{"formula": "cinnabar (HgS)", "sg": "P3221", "case": "+3% shear strain between [1-100] and [11-20]", "xc": "MS0", "computed band gap [eV]": 2.04, "lab value": "unstrained HgS (red HgS, P3121): band gap 2.1 eV"}
{"formula": "Ti2NbSb", "sg": "Ama2", "xc": "DFT (PBEsol)", "E_f [eV/atom]": -0.40}
{"formula": "BaFe2Sb4O14", "sg": "C2/c", "xc": "DFT (PBEsol)", "⟨d_NN⟩ (Sb site, 4-fold coordination) [angstrom]": 1.921}
{"formula": "Na2YBiO4", "sg": "P2/m", "xc": "DFT (r2SCAN)", "harmonic average of the effective mass of holes over crystal directions [m_e]": 1.048}
{"formula": "Zn2Hg2Se3S", "sg": "Pm", "xc": "SevenNet-0 (machine-learned potential)", "remark": "without LO-TO splitting", "highest Γ-point phonon frequency [cm-1]": 261}
{"formula": "LaPtAlGe", "sg": "Cmcm", "xc": "AM05", "remark": "doubtful: it includes the strain energy of another functional's geometry", "E_f [eV/atom]": -1.00}
{"formula": "Sr4PbSnS6", "sg": "C2/m", "xc": "WC", "harmonic average of the effective mass of holes over crystal directions [m_e]": 0.434}
{"formula": "Hf3SnO8", "sg": "Cmmm", "xc": "hybrid DFT (HSE06)", "remark": "doubtful: it includes the strain energy of another functional's geometry", "E_f [eV/atom]": -3.00}
{"formula": "Pt4Ni5", "sg": "I4/mmm", "case": "under biaxial strain of -0.8% in the (001) plane", "xc": "BEEF-vdW", "net magnetization [μ_B/atom]": 0.52}
{"formula": "CrMoO6", "sg": "P4/mmm", "case": "on the lattice of WMoO6", "xc": "DFT (PBEsol)", "DOS near E_F (about ±0.2 eV) [states/eV per atom]": 0.487, "spin polarisation near the Fermi level [%]": -37.28, "highest spin moment of any atom [μ_B]": 0.279}
{"formula": "potassium dititanate (K2Ti2O5)", "sg": "C2/m", "xc": "DFT (PBEsol)", "lowest photon energy hν with α ≥ 10 μm⁻¹ [eV]": 3.840, "optical reflectance for 589 nm light [%]": 11.62, "589 nm refractive index": 2.035, "extinction coefficient at 589 nm": 0.000, "193 nm refractive index": 1.938, "extinction coefficient at 193 nm": 0.905}
{"formula": "Pd3Fe7", "sg": "C2/m", "case": "FM state", "xc": "DFT (r2SCAN)", "atomic volume [Å^3/atom]": 13.2}
{"formula": "CsCu2P", "sg": "I41/amd", "case": "at 2 GPa", "xc": "hybrid DFT (HSE06)", "electron effective mass m* [m_e]": 0.40}
{"formula": "CdBe4S3Te2", "sg": "Imm2", "xc": "DFT (PBEsol)", "atomic volume [Å^3/atom]": 19.1}
{"formula": "BaSrHf2O6", "sg": "R3m", "xc": "HISS", "remark": "doubtful", "harmonic average of the effective mass of holes over crystal directions [m_e]": 1.196}
{"formula": "WMoPd4", "sg": "P4/mmm", "case": "+1.5% [001]/[110] shear strain", "xc": "EAM (force field)", "energy difference ΔE with respect to the unstrained lattice [meV per atom]": 0.555, "shear component of the stress tensor [GPa]": 0.753}